## SiO2 on GaN(1-100), O atom (bonded to 1 Si at 1.60 Å and 1 Ga at 1.84 Å with an angle of 124°; 3.5 Å from the defect's centre; 0.7 Å into the amorphous SiO2 from the interface) at an N vacancy with added 2 H (charge 0; spin moment 1 μB; 0.3 Å into the amorphous SiO2 from the interface) in a stack
HSE06 ΔSCF results
remark: atoms' shifts narrowly missed their lab check; one small model of the interface; the mean of any spin-split line; atoms move off their sites; a lower structure may be missing
core-level O 1s binding-energy shift (relative to the mean line inside the amorphous SiO2 without the defect): -1.29 eV

## Br2 + GeH2(GeH3)2 → GeH3Br + GeH2Br(GeH3) (in water), un-ionized molecules at 1 M in pure water, without explicit solvation
DLPNO-CCSD(T)/CBS//B3LYP-D4 plus ωB97M-V/SMD solvation results
remark: checked against only a few measurements
Gibbs energy of reaction at 25 °C: -232.7 kJ/mol

## gas-phase dissociation TeMe(NiPr2)⁺ → Te(NiPr2) + CH3⁺
ωB97M-V//ωB97X-D3(BJ) results
remark: not checked against measurements; the ion is at best metastable
dissociation energy at 0 K: 4.86 eV

## tmm adsorbed on Al/Cu-terminated η2-CuAl(001) (axes b < c < a), tmm: trimethylenemethane
optB88-vdW//rev-vdW-DF2 results
remark: the same calculation in rev-vdW-DF2 missed its lab check
formation energy (against CH4(g) and H2(g)): 2.13 eV

## monoclinic Ga2O3, zirconium-vacancy pair (Zr_Ga–v_Ga), on Ga bonded to 4 O at 1.84 Å on average and Ga bonded to 4 O at 1.84 Å on average, magnetization 2 μB per cell at charge 0 and 1 μB per cell at charge -1
HSE06 results
remark: it has rearranged away from the named sites; one charge is never the lowest (negative U); the carrier changes its orbital on the way; from an extrapolated curve; such barriers missed their lab check, and real ones can be far lower
classical capture barrier from the configuration-coordinate curves (electron capture at charge 0): 0.18 eV

## Cu(Me-amd) adsorbed on Al-terminated θ-CuAl2(001) precovered with 2.7 CH3CH(CH2)CH3 per nm², 1.46 nm² cell, Me-amd: N,N'-dimethylacetamidinate
r2SCAN+rVV10//rev-vdW-DF2 results
remark: the same calculation in rev-vdW-DF2 missed its lab check on clean surfaces; the surface itself rearranges; an adsorbed state may be short-lived; the search may have missed a lower arrangement of the layer
change in adsorption energy from the clean surface (positive if weaker): -0.22 eV

## 4H-SiC, scandium-vacancy pair (Sc_Si–v_C), hk configuration, C(h) and Si(k) sites, total magnetic moment 0 μ_B for q = +1 and 1 μ_B for q = 0
HSE06 results
remark: from an extrapolated curve; such barriers missed their lab check, and real ones can be far lower
classical capture barrier from the configuration-coordinate curves (electron capture at charge +1): 0.76 eV

## reaction of gaseous BCl3 with Si(CH3)3(N(CH3)2) to give BCl2N(CH3)2 and SiCl(CH3)3
PW6B95-D3(BJ)//ωB97X-D3(BJ) results
remark: not checked against measurements
activation enthalpy at 298 K (from separated reactants, singlet path): -2.8 kJ/mol

## amorphous SiO2 surface at a coverage of 4.1 OH per nm², O atom (in a molecule with no bond to the surface; bonded to C; accepting 2 H bonds from O) of intact adsorbed HCHO, surface coverage 0.69 nm⁻²
HSE06 ΔSCF on r2SCAN+rVV10 geometries results
remark: not checked against measurements; one small patch, and a learned potential made the glass; the surface is metastable, as it has a lower form; at best metastable, as a reacted form is lower; less sure, as electrons probably drifted into a level that the hole pulls down
core-level O 1s binding-energy shift (relative to O bonded to C in gaseous HCHO): 0.26 eV

## bare Ag(111), ordered monolayer of the alcohol C4H10O (R-OH → RO* + ½ H2, R = butyl)
r2SCAN+rVV10 on rev-vdW-DF2 geometries results
remark: this kind of calculation missed its lab check
packing density with the lowest energy per molecule (out of 3.97, 4.63 and 5.56): 4.63 molecules/nm²

## gas-phase dissociative electron attachment e⁻ + BH(tBu)2 → BH(tBu) + tBu⁻
PBE0-D3(BJ)//ωB97X-D3(BJ) results
remark: not checked against measurements
thermochemical threshold energy at 0 K: 4.00 eV

## diamond-cubic Ge (Fd-3m), N on Ge's site next to Sn on Ge's site, net spin 0 μB at charge +1 and 1 μB at charge 0
DD-r2SCAN results
remark: depends on the cell's size; from an extrapolated curve; such barriers missed their lab check, and real ones can be far lower
classical capture barrier from the configuration-coordinate curves (electron capture at charge +1): 2.00 eV

## elementary step *ScBr3 → *ScBr2 + *Br over Sc/Si-terminated ScSi(010) (lattice parameters ordered c < a < b)
optB88-vdW//rev-vdW-DF2 results
remark: this method puts whole depositions too far uphill
reaction energy (each species adsorbed separately): 0.53 eV

## a-Ga-Zn-O (cation ratio Ga:Zn = 1:1), O atom (bonded to 2 Ga and 2 Zn; 3.49 Å from the defect) at interstitial H (charge +1; as a hydroxyl; nearest metals Zn at 2.3 Å, Ga at 2.6 Å, Ga at 2.6 Å, Zn at 2.6 Å and Zn at 2.7 Å)
r2SCAN results
remark: not checked against measurements; a learned potential made the glass; without the cell's charged background, about 0.2 eV higher per unit of positive charge; with the core hole its sign may differ
initial-state O 1s binding-energy shift (relative to its element's mean in the defect-free film): 0.52 eV
initial-state O 1s binding-energy shift (relative to the same atom without the defect): 0.26 eV

## adsorbed NH2NH on Ir(111) with preadsorbed PF3 at 2.9 per nm², simulation cell of 1.03 nm² in the surface plane
rev-vdW-DF2 results
remark: this method missed its lab check on clean surfaces
formation energy (against NH3(g) and H2(g)): 0.37 eV
change in adsorption energy from the clean surface (positive if weaker): 0.02 eV

## hydroxylated monoclinic HfO2(-111), with 2.3 terminal OH, 2.3 bridging OH and 2.3 H2O per nm², N atom (in C9H17N2Zr; bonded to 2 C and Zr; N-C 1.45 Å, N-Zr 2.10 Å) of the adsorbed product of the step O-H* + ZrCp(NMe2)3 → O-Zr(C5H5)(NMe2)2* + HNMe2, coverage 0.76 per nm²
PBEsol ΔSCF on r2SCAN+rVV10 geometries results
remark: its lab check passed, but had no case like this; the product may have lower forms
core-level N 1s binding energy (from the vacuum level of the adsorbate-free surface, calibrated to one measured line): 402.16 eV

## transition state of fluorine in-diffusion at the (111) surface of palladium, end states: most stable surface site and most stable subsurface site down to 2.15 Å, moving atom: the most weakly adsorbed of 6 F per cell (10.1 nm⁻²), others remain adsorbed
rev-vdW-DF2 results
remark: the saddle leads to a state with a displaced host atom
height of F above the clean surface's top atoms: -0.48 Å
distance from F to the nearest Pd: 2.17 Å
distance from F to the nearest F: 2.50 Å
distance from F to the nearest other F of the layer: 2.50 Å
Bader charge of F: -0.63 e

## the second transition state in the aqueous oxidation of the Si-Si bond of SiH(SiH3)2-SiH3 (a cluster model of silicon) by HO2⁻, 2 further explicit waters, etchant at 1 mol/L, multistep oxidation; at this point: Si-O forms, Si-Si breaks, O-O breaks and H transfer
B3LYP-D4/C-PCM results
Si-Si distance (bond to the leaving group): 2.477 Å
magnitude of the imaginary frequency: 503 cm-1
Si-O distance (forming bond): 2.531 Å
angle between the forming bond and the bond to the leaving group: 42 degrees

## MgZnO2(Pmc21):W_Zn 12.5%, 2.6×10²¹ cm⁻³, ordered-alloy crystal, periodically repeated neutral dopant, fixed undoped r2SCAN cell, mirror-only (m) site, no spin–orbit coupling
LAK on r2SCAN geometries results
remark: not checked against measurements; the host is distorted throughout the cell; another form is close in energy, and other methods may prefer it; the valence band edge is ill-defined
mean energy of the lowest minority-spin W d level in the conduction band (above the valence band edge): 5.31 eV
bottom of the lowest minority-spin W d level in the conduction band (above the valence band edge): 4.68 eV
top of the lowest minority-spin W d level in the conduction band (above the valence band edge): 6.14 eV
filling of the lowest minority-spin W d level in the conduction band: 0.0 %
share on W of the lowest minority-spin W d level in the conduction band: 61 %

## ZrSiO4 (I4_1/amd), cadmium-for-silicon substitution (Cd_Si), atoms exchanged with reservoirs of the pure elements
HSE06 results
remark: not checked against measurements
formation energy with Fermi level in mid gap: 9.02 eV
most stable charge with Fermi level in mid gap: -2 e
formation energy with Fermi level at valence band top (charge +2): 8.71 eV
formation energy with Fermi level at valence band top (charge +1): 9.55 eV
formation energy with Fermi level at valence band top (charge -2): 15.48 eV

## aqueous species CdBr(H2O)5⁺, geometry: distorted octahedral, multiplicity: 1
B3LYP-D4/C-PCM with no outer waters results
bond length from Cd to Br: 2.617 Å
shortest bond length from Cd to water: 2.374 Å
longest bond length from Cd to water: 2.391 Å

## wurtzite BeO (P63mc), K on Be's site
r2SCAN results
distance from the K atom to its nearest neighbour, O (charge 0): 2.07 Å
displacement of the K atom from the lattice site (charge 0): 0.19 Å

## aqueous cleavage of the Ti-N bond of Ti(OH)3-NHTi(OH)3 (a cluster model of the oxidised surface of a nitride of Ti) by NH2OH (by its O), 3 extra explicit H2O, [etchant] = 1 M, incoming ligand coordinates to the metal first
LC-ωPBE-D3(BJ)/SMD//B3LYP-D4 results
remark: this method missed its lab check; no saddle was found, so a constrained structure stands in for it; includes the metal's uptake of water; the metal may hold too few waters; forms with a further bridge, which can be much lower, were left out
Gibbs energy of the second transition state relative to the separated reactants (Ti-N breaks, 25 °C): -12.8 kJ/mol

## amorphous ZrO2 on amorphous Al2O3, Zr atom (bonded to 6 O at 2.02 to 2.24 Å; 2.1 Å from the defect's centre; 0.8 Å into the amorphous ZrO2 from the interface) at an O vacancy (charge +2; 1.9 Å into the amorphous ZrO2 from the interface) in a stack
HSE06 ΔSCF results
remark: atoms' shifts narrowly missed their lab check; one small model of the interface; includes a wider rearrangement of the stack; atoms move off their sites; the defect has rebonded away from its first site
core-level Zr 3d binding-energy shift (relative to the same atom without the defect): 0.63 eV

## tetragonal SrTiO3 (I4/mcm), technetium-for-titanium substitution (Tc_Ti), charge -1, spin 1, about C2h symmetry, nucleus: Ti with 6 O at 1.87 to 2.00 Å, 3.88 Å from the atom with the most spin, mean of 2 alike
PBEsol on HSE06 geometries results
remark: not checked against measurements; some of the distortion may be the host's own
quadrupole coupling eQVzz/h of ⁴⁷Ti: -11.6 MHz

## m-ZrO2, tantalum-yttrium pair (Ta_Zr–Y_Zr), charge -1, spin 1/2, about C1 symmetry, nucleus: Ta with 7 O at 2.01 to 2.24 Å, part of the defect and with the most spin
DD-PBE0 on HSE06 geometries results
remark: transition-metal guests' couplings missed their lab check; much of the isotropic part may be the PAW potential's error; the PAW potential made test molecules' isotropic parts too large; the orbital term is left out, and may be large; the isotropic part lacks core polarization
isotropic ¹⁸¹Ta hyperfine coupling a: -497 MHz

## a-In-Ga-O (cation ratio In:Ga = 2:1), Ga atom (with a share of the trapped electrons; neighbours O at 1.90, 1.90 and 1.91 Å; nearest metal In at 2.76 Å; 1.7 Å from the defect) at an O vacancy holding one H (charge -1; as H on metal; the missing O was bonded to 1 In and 2 Ga; nearest metals Ga at 1.7 Å, Ga at 1.9 Å, In at 1.9 Å, In at 3.2 Å and In at 3.3 Å)
r2SCAN ΔSCF results
remark: not checked against measurements; a learned potential made the glass; it may ionize in a larger cell; metals trap two of the electrons, and in HSE06 such forms are almost never as stable as charge +1; without the cell's charged background, about 0.2 eV higher per unit of positive charge
core-level Ga 2p binding-energy shift (relative to its element's mean in the defect-free film): -0.56 eV

## clean NiSi(010) surface (indexed in Pnma with b as the shortest axis), surface Si atom (bonded to 4 Ni and Si, and to Ge of the adsorbate; level with the adsorbate-free surface's top heavy atom) beside intact adsorbed GeCl4, surface coverage 0.89 nm⁻²
PBEsol ΔSCF on r2SCAN+rVV10 geometries results
remark: its lab check passed, but had no case like this; the thin slab distorts; the surface is metastable, as it has a lower form; partly dissociated, with a bond stretched by over 18%; at best metastable, as a reacted form is lower
core-level Si 2p3/2 binding energy (from the Fermi level, calibrated to one measured line): 99.62 eV
core-level Si 2p3/2 binding-energy shift (relative to the substrate's own line): -0.14 eV

## CH3CH2OH* dissociation to CH2CH2OH* + H* at the (111) surface of platinum
optB88-vdW//rev-vdW-DF2 results
remark: not checked against measurements
reaction energy (each species adsorbed separately): -0.01 eV

## an O vacancy with added S near the interface of amorphous HfO2 on amorphous SiO2, 0.3 Å into the amorphous HfO2 from interface 1
HSE06 results
remark: one site in one model; this method missed its lab check
isotropic Hf-177 hyperfine coupling of the atom with the most spin (charge state -1): -37.7 MHz

## heterobilayer of ZrSSe over GaSe, AbbA CbA stacked, with the ZrSSe layer's Se, Zr and S planes in that order going up, site order bottom to top, uppercase = anion, coherently strained layers
HSE06 on r2SCAN+rVV10 geometries results
remark: not checked against measurements
calculated band gap: 1.20 eV

## the reaction CH3NH2* → CH3* + NH2* on Al-terminated NiAl(100)
optB88-vdW//rev-vdW-DF2 results
remark: not checked against measurements
reaction energy (each species adsorbed separately): -1.69 eV